Cu1 Fe2 Pd6 [Fmmm]
functional: DFT-r2SCAN
shear modulus: 55.9 GPa
Young's modulus: 152 GPa
Poisson ratio: 0.36
density: 10.6 g/cm³
hydrostatic bulk modulus: 176 GPa
universal anisotropy index: 1.5

C4H8MnN2O6 [C2/c]
functional: r2SCAN+U+rVV10
shear modulus: 9.7 GPa
Young's modulus: 25.3 GPa
Poisson ratio: 0.31
density: 1.91 g/cm³
hydrostatic bulk modulus: 15.8 GPa
universal anisotropy index: 4.6

BaY2Ge3O10 [P21/m]
functional: DFT-r2SCAN
shear modulus: 36.1 GPa
Young's modulus: 96.1 GPa
Poisson ratio: 0.33
density: 4.93 g/cm³
hydrostatic bulk modulus: 93.1 GPa
universal anisotropy index: 1.3

Ag1 Al2 Cu1 S4 [I-42m]
functional: DFT-r2SCAN
shear modulus: 28.1 GPa
Young's modulus: 75.5 GPa
Poisson ratio: 0.34
density: 3.73 g/cm³
hydrostatic bulk modulus: 80.6 GPa
universal anisotropy index: 0.78

Ba1 O6 Sb2 [P-31m]
functional: DFT-r2SCAN
shear modulus: 43.6 GPa
Young's modulus: 114 GPa
Poisson ratio: 0.30
density: 5.56 g/cm³
hydrostatic bulk modulus: 88.1 GPa
universal anisotropy index: 1.2

YSc2Sb [Cmcm]
functional: r2SCAN+rVV10
shear modulus: 39.6 GPa
Young's modulus: 99.4 GPa
Poisson ratio: 0.25
density: 4.82 g/cm³
hydrostatic bulk modulus: 67.1 GPa
universal anisotropy index: 0.30

alluaudite-type Na2Fe3(PO4)3
functional: r2SCAN+U
shear modulus: 40.1 GPa
Young's modulus: 108 GPa
Poisson ratio: 0.35
density: 3.77 g/cm³
hydrostatic bulk modulus: 116 GPa
universal anisotropy index: 3.4

Pt2 Sc3 Zr1 [Pmc2_1]
functional: DFT-r2SCAN
shear modulus: 33.2 GPa
Young's modulus: 90.2 GPa
Poisson ratio: 0.36
density: 8.37 g/cm³
hydrostatic bulk modulus: 105 GPa
universal anisotropy index: 1.0

murchisite (Cr5S6) [P-31c]
functional: DFT-r2SCAN
shear modulus: 26.0 GPa
Young's modulus: 70.6 GPa
Poisson ratio: 0.36
density: 4.11 g/cm³
hydrostatic bulk modulus: 82.4 GPa
universal anisotropy index: 3.2
experiment: density = 4.26 g/cm³ (trigonal)

Co2 Mn1 Si1 [P4/mmm]
functional: DFT-r2SCAN
shear modulus: 126 GPa
Young's modulus: 320 GPa
Poisson ratio: 0.27
density: 7.61 g/cm³
hydrostatic bulk modulus: 232 GPa
universal anisotropy index: 0.82

Ba3 Cu2 K2 S10 Sb2 [C2/m]
functional: r2SCAN+rVV10
shear modulus: 15.9 GPa
Young's modulus: 41.3 GPa
Poisson ratio: 0.30
density: 4.12 g/cm³
hydrostatic bulk modulus: 34.1 GPa
universal anisotropy index: 0.26

Bi2 Ti8 V1 [C2/m]
functional: DFT-r2SCAN
shear modulus: 47.9 GPa
Young's modulus: 123 GPa
Poisson ratio: 0.29
density: 7.00 g/cm³
hydrostatic bulk modulus: 94.2 GPa
universal anisotropy index: 0.18

H1 Pd3 Tl1 [Pm-3m]
functional: DFT-r2SCAN
shear modulus: 50.6 GPa
Young's modulus: 137 GPa
Poisson ratio: 0.35
density: 12.7 g/cm³
hydrostatic bulk modulus: 151 GPa
universal anisotropy index: 0.67

Au2 Cr1 Pd3 [Cmmm]
functional: DFT-r2SCAN
shear modulus: 47.3 GPa
Young's modulus: 129 GPa
Poisson ratio: 0.37
density: 13.5 g/cm³
hydrostatic bulk modulus: 162 GPa
universal anisotropy index: 1.6

Ba2 H6 Mn1 O16 P4 [P2_1/c]
functional: r2SCAN+U
shear modulus: 27.2 GPa
Young's modulus: 71.0 GPa
Poisson ratio: 0.31
density: 3.61 g/cm³
hydrostatic bulk modulus: 58.4 GPa
universal anisotropy index: 0.48

Fe1 Mn1 Ta1 Ti1 [F-43m]
functional: DFT-r2SCAN
shear modulus: 120 GPa
Young's modulus: 308 GPa
Poisson ratio: 0.28
density: 10.5 g/cm³
hydrostatic bulk modulus: 230 GPa
universal anisotropy index: 0.48

Ti2AuIn [P4/mmm]
functional: DFT-r2SCAN
shear modulus: 55.5 GPa
Young's modulus: 145 GPa
Poisson ratio: 0.31
density: 9.45 g/cm³
hydrostatic bulk modulus: 127 GPa
universal anisotropy index: 1.6

O2 Se1 Sr2 Te1 Zn2 [P3m1]
functional: DFT-r2SCAN
shear modulus: 28.8 GPa
Young's modulus: 73.9 GPa
Poisson ratio: 0.28
density: 5.13 g/cm³
hydrostatic bulk modulus: 55.5 GPa
universal anisotropy index: 0.11

La4NiPt [P21/m]
functional: DFT-r2SCAN
shear modulus: 13.2 GPa
Young's modulus: 35.7 GPa
Poisson ratio: 0.35
density: 7.63 g/cm³
hydrostatic bulk modulus: 36.4 GPa
universal anisotropy index: 2.8

Y2RhIrGa2 [Pmc21]
functional: DFT-r2SCAN
shear modulus: 40.6 GPa
Young's modulus: 110 GPa
Poisson ratio: 0.35
density: 8.93 g/cm³
hydrostatic bulk modulus: 121 GPa
universal anisotropy index: 0.39

Al3 Er3 Ge2 Ni1 [P-62m]
functional: DFT-r2SCAN
shear modulus: 68.4 GPa
Young's modulus: 167 GPa
Poisson ratio: 0.22
density: 7.78 g/cm³
hydrostatic bulk modulus: 97.7 GPa
universal anisotropy index: 0.52

CaIn2Ga2 [I4/mmm]
functional: DFT-r2SCAN
shear modulus: 13.0 GPa
Young's modulus: 35.9 GPa
Poisson ratio: 0.38
density: 5.73 g/cm³
hydrostatic bulk modulus: 51.2 GPa
universal anisotropy index: 7.2

TiTaGaN [P-6m2]
functional: DFT-r2SCAN
shear modulus: 107 GPa
Young's modulus: 273 GPa
Poisson ratio: 0.27
density: 9.76 g/cm³
hydrostatic bulk modulus: 197 GPa
universal anisotropy index: 0.20

Al2 Au1 Ir2 Ni1 Ti2 [P-4m2]
functional: DFT-r2SCAN
shear modulus: 73.0 GPa
Young's modulus: 195 GPa
Poisson ratio: 0.34
density: 11.4 g/cm³
hydrostatic bulk modulus: 198 GPa
universal anisotropy index: 0.82